When CuHg₂GaTe₃S in Cm is calculated with GGA-PBEsol, the shortest Te–X distance (X in the first shell) is 2.560 Å and the longest center-to-vertex distance in the Te coordination polyhedron is 2.805 Å.
When PbCd₂SeTe₂ in Cm is calculated with r²SCAN, the shortest Te–X distance (X in the first shell) is 2.840 Å and the longest center-to-vertex distance in the Te coordination polyhedron is 3.103 Å.
We ran rVV10 on SbNTe in P2₁/c and found that its shortest Te–X distance (X in the first shell) is 2.805 Å and its longest center-to-vertex distance in the Te coordination polyhedron is 2.957 Å.
When HgSc₂Se₂Te₂ in C2 is calculated with r²SCAN, the shortest Te–X distance (X in the first shell) is 2.797 Å and the longest center-to-vertex distance in the Te coordination polyhedron is 2.807 Å.
We ran r²SCAN on PbGe₂Te₃ in Cm and found that its shortest Te–X distance (X in the first shell) is 2.792 Å and its longest center-to-vertex distance in the Te coordination polyhedron is 3.616 Å.
When RhCuTe₄ in P2/m is calculated with r²SCAN, the shortest Te–X distance (X in the first shell) is 2.580 Å and the longest center-to-vertex distance in the Te coordination polyhedron is 3.106 Å.
We ran HSE on NaLiAu2Pb2Te4 in P2 and found that its shortest Te–X distance (X in the first shell) is 2.589 Å and its longest center-to-vertex distance in the Te coordination polyhedron is 2.591 Å.
When AuGeTe₄ in C2/m (+2.4% biaxial (010) strain at constant perpendicular cell length) is calculated with GGA-PBEsol (remark: doubtful), the shortest Te–X distance (X in the first shell) is 2.768 Å and the longest center-to-vertex distance in the Te coordination polyhedron is 3.411 Å.
When Ac₂YTl₃Te₆ in C2/m is calculated with HSE, the shortest Te–X distance (X in the first shell) is 3.123 Å and the longest center-to-vertex distance in the Te coordination polyhedron is 3.636 Å.
We ran r²SCAN on Sc₄SbTe₄ in C2/m and found that its shortest Te–X distance (X in the first shell) is 2.902 Å and its longest center-to-vertex distance in the Te coordination polyhedron is 2.975 Å.